DFT results

Task: estimate the r2SCAN result for the In-Ni pair (In on Ag's site and Ni on Ag's site) in Ag (Fm-3m) (108-site supercell).
Answer: pair separation r(In–Ni) for the most stable structure identified 2.76 angstrom